Q: What does r²SCAN+rVV10 give for orthorhombic Sr2InGeTe5 (Cmc2_1, no. 36)?
A: The plasma frequency is 2.22 eV, the rms Fermi velocity ⟨v_F²⟩^(1/2) is 4.45 ×10⁵ m/s, the resistivity–mean free path product (ρλ) is 49.5 ×10⁻¹⁶ Ω m², the lowest plasma frequency ωp is 0.47 eV, the ħω_p (max) is 3.03 eV and the product of bulk resistivity and mean free path (ρ0λ) along the optimal axis is 29.6 ×10⁻¹⁶ Ω m².

Q: What does r²SCAN+U give for orthorhombic SrAcCoO4 (strontium actinium cobalt oxide) (Ama2, no. 40)?
A: The plasma frequency is 1.79 eV, the rms Fermi velocity ⟨v_F²⟩^(1/2) is 3.88 ×10⁵ m/s, the resistivity–mean free path product (ρλ) is 64.4 ×10⁻¹⁶ Ω m², the lowest plasma frequency ωp is 0.65 eV, the ħω_p (max) is 2.18 eV and the product of bulk resistivity and mean free path (ρ0λ) along the optimal axis is 44.4 ×10⁻¹⁶ Ω m².

Q: What does r²SCAN+rVV10 give for orthorhombic Sc3HfSb4 (scandium hafnium antimonide) (Cmmm, no. 65)?
A: The plasma frequency is 3.77 eV, the rms Fermi velocity ⟨v_F²⟩^(1/2) is 6.90 ×10⁵ m/s, the resistivity–mean free path product (ρλ) is 24.0 ×10⁻¹⁶ Ω m², the lowest plasma frequency ωp is 3.72 eV, the ħω_p (max) is 3.84 eV and the product of bulk resistivity and mean free path (ρ0λ) along the optimal axis is 23.4 ×10⁻¹⁶ Ω m².

Q: What does r²SCAN give for trigonal Li-Pt-Cd-Ga compound LiPt2CdGa2 (P-3m1, no. 164)?
A: The plasma frequency is 7.35 eV, the rms Fermi velocity ⟨v_F²⟩^(1/2) is 10.8 ×10⁵ m/s, the resistivity–mean free path product (ρλ) is 10.1 ×10⁻¹⁶ Ω m², the lowest plasma frequency ωp is 6.48 eV, the ħω_p (max) is 7.75 eV and the product of bulk resistivity and mean free path (ρ0λ) along the optimal axis is 9.24 ×10⁻¹⁶ Ω m².

Q: What does r²SCAN+rVV10 give for orthorhombic Sb3Te (Cmcm, no. 63)?
A: The plasma frequency is 7.01 eV, the rms Fermi velocity ⟨v_F²⟩^(1/2) is 11.1 ×10⁵ m/s, the resistivity–mean free path product (ρλ) is 12.3 ×10⁻¹⁶ Ω m², the lowest plasma frequency ωp is 5.93 eV, the ħω_p (max) is 8.73 eV and the product of bulk resistivity and mean free path (ρ0λ) along the optimal axis is 9.13 ×10⁻¹⁶ Ω m².

Task: estimate the r²SCAN result for Cu3Nb(PO4)4 (Pm).
Answer: plasma frequency 1.21 eV, rms Fermi velocity ⟨v_F²⟩^(1/2) 2.88 ×10⁵ m/s, resistivity–mean free path product (ρλ) 97.1 ×10⁻¹⁶ Ω m², lowest plasma frequency ωp 0.07 eV, ħω_p (max) 2.08 eV and product of bulk resistivity and mean free path (ρ0λ) along the optimal axis 32.5 ×10⁻¹⁶ Ω m²

Task: estimate the r²SCAN+U result for Sr3YFe2O9 (P-3m1).
Answer: plasma frequency 2.20 eV, rms Fermi velocity ⟨v_F²⟩^(1/2) 4.16 ×10⁵ m/s, resistivity–mean free path product (ρλ) 42.9 ×10⁻¹⁶ Ω m², lowest plasma frequency ωp 2.19 eV, ħω_p (max) 2.23 eV and product of bulk resistivity and mean free path (ρ0λ) along the optimal axis 42.0 ×10⁻¹⁶ Ω m²

Q: What does r²SCAN give for tetragonal Mg-Ni-Au compound MgNiAu2 (P4/mmm, no. 123)?
A: The plasma frequency is 5.27 eV, the rms Fermi velocity ⟨v_F²⟩^(1/2) is 8.38 ×10⁵ m/s, the resistivity–mean free path product (ρλ) is 15.3 ×10⁻¹⁶ Ω m², the lowest plasma frequency ωp is 3.93 eV, the ħω_p (max) is 5.83 eV and the product of bulk resistivity and mean free path (ρ0λ) along the optimal axis is 12.6 ×10⁻¹⁶ Ω m².

Q: What does r²SCAN give for cubic AgTi4S8 (silver titanium sulfide) (F-43m, no. 216)?
A: The plasma frequency is 1.74 eV, the rms Fermi velocity ⟨v_F²⟩^(1/2) is 2.18 ×10⁵ m/s and the resistivity–mean free path product (ρλ) is 37.1 ×10⁻¹⁶ Ω m².

Q: What does r²SCAN give for tetragonal Ti-Ta-Ru compound Ti5TaRu4 (P4/mmm, no. 123)?
A: The plasma frequency is 4.05 eV, the rms Fermi velocity ⟨v_F²⟩^(1/2) is 4.29 ×10⁵ m/s, the resistivity–mean free path product (ρλ) is 14.2 ×10⁻¹⁶ Ω m², the lowest plasma frequency ωp is 2.85 eV, the ħω_p (max) is 4.53 eV and the product of bulk resistivity and mean free path (ρ0λ) along the optimal axis is 11.4 ×10⁻¹⁶ Ω m².

Q: What does r²SCAN give for hexagonal Hf4InC2Se (P-6m2, no. 187)?
A: The plasma frequency is 3.20 eV, the rms Fermi velocity ⟨v_F²⟩^(1/2) is 6.53 ×10⁵ m/s, the resistivity–mean free path product (ρλ) is 31.5 ×10⁻¹⁶ Ω m², the lowest plasma frequency ωp is 2.03 eV, the ħω_p (max) is 3.65 eV and the product of bulk resistivity and mean free path (ρ0λ) along the optimal axis is 24.3 ×10⁻¹⁶ Ω m².

Task: estimate the r²SCAN result for ScPtAu2 (I-4m2).
Answer: plasma frequency 4.73 eV, rms Fermi velocity ⟨v_F²⟩^(1/2) 7.16 ×10⁵ m/s, resistivity–mean free path product (ρλ) 16.4 ×10⁻¹⁶ Ω m², lowest plasma frequency ωp 4.37 eV, ħω_p (max) 5.38 eV and product of bulk resistivity and mean free path (ρ0λ) along the optimal axis 12.4 ×10⁻¹⁶ Ω m²

Q: What does r²SCAN give for Nb2CrMn3 (R-3m)?
A: The plasma frequency is 3.24 eV, the rms Fermi velocity ⟨v_F²⟩^(1/2) is 2.58 ×10⁵ m/s, the resistivity–mean free path product (ρλ) is 13.7 ×10⁻¹⁶ Ω m², the lowest plasma frequency ωp is 3.04 eV, the ħω_p (max) is 3.61 eV and the product of bulk resistivity and mean free path (ρ0λ) along the optimal axis is 11.6 ×10⁻¹⁶ Ω m².

Q: What does r²SCAN+rVV10 give for triclinic IrNb9S20 (iridium niobium sulfide) (P-1, no. 2)?
A: The plasma frequency is 1.77 eV, the rms Fermi velocity ⟨v_F²⟩^(1/2) is 2.68 ×10⁵ m/s, the resistivity–mean free path product (ρλ) is 46.7 ×10⁻¹⁶ Ω m², the lowest plasma frequency ωp is 0.71 eV, the ħω_p (max) is 2.65 eV and the product of bulk resistivity and mean free path (ρ0λ) along the optimal axis is 23.7 ×10⁻¹⁶ Ω m².

Task: estimate the r²SCAN result for orthorhombic Mo3CrB4 (molybdenum chromium boride) (Amm2, no. 38).
Answer: plasma frequency 4.31 eV, rms Fermi velocity ⟨v_F²⟩^(1/2) 3.80 ×10⁵ m/s, resistivity–mean free path product (ρλ) 11.4 ×10⁻¹⁶ Ω m², lowest plasma frequency ωp 4.10 eV, ħω_p (max) 4.51 eV and product of bulk resistivity and mean free path (ρ0λ) along the optimal axis 10.7 ×10⁻¹⁶ Ω m²

Task: estimate the r²SCAN result for cubic Ba2InReO6 (barium indium rhenium oxide) (Fm-3m, no. 225).
Answer: plasma frequency 1.66 eV, rms Fermi velocity ⟨v_F²⟩^(1/2) 1.85 ×10⁵ m/s, resistivity–mean free path product (ρλ) 34.2 ×10⁻¹⁶ Ω m² and spin polarisation of the current 100 %